Compound & Symmetry & Method & Result \\
\hline
NbBi2 & C2/m & r²SCAN+rVV10 & 4d-projected electron count per Nb site in the occupied bands 4.4; niobium 4d band centre (filled states only, Fermi level at zero) -1.94 eV; 6s-projected electron count per Bi site in the occupied bands 1.7; bismuth 6s band centre (filled states only, Fermi level at zero) -11.07 eV; 6p-projected electron count per Bi site in the occupied bands 3.2; bismuth 6p band centre (filled states only, Fermi level at zero) -2.95 eV \\
Sc3Ni4Ge2Si2 & Immm & r²SCAN & 3d-projected electron count per Sc site in the occupied bands 2.0; scandium 3d band centre (filled states only, Fermi level at zero) -2.29 eV; 3d-projected electron count per Ni site in the occupied bands 8.9; nickel 3d band centre (filled states only, Fermi level at zero) -2.24 eV; 4s-projected electron count per Ge site in the occupied bands 1.4; germanium 4s band centre (filled states only, Fermi level at zero) -8.96 eV \\
V2Re & I4/mmm & r²SCAN & 3d-projected electron count per V site in the occupied bands 3.9; vanadium 3d band centre (filled states only, Fermi level at zero) -1.80 eV; 5d-projected electron count per Re site in the occupied bands 6.0; rhenium 5d band centre (filled states only, Fermi level at zero) -2.80 eV \\
calcium zirconium oxide & I4/mcm & r²SCAN & 4d-projected electron count per Zr site in the occupied bands 1.8; band center ε_4d − E_VBM of occupied Zr states -2.89 eV; 2p-projected electron count per O site in the occupied bands 5.1; band center ε_2p − E_VBM of occupied O states -1.76 eV \\